{"compound": "w-Al₀.₇₅Sc₀.₂₅N with 6.25% Hf and 2.08% compensating vacancies on the cation sublattice", "system": "(0001) thin film, +2% epitaxial strain, one Al₃₂Sc₁₂Hf₃N₄₈ SQS supercell, lowest unconstrained path found for ferroelectric switching of 48 f.u.", "method": "HSE06 on r2SCAN+rVV10 geometries", "remark": "not checked against measurements", "polarisation switching barrier [meV per formula unit]": 36.1}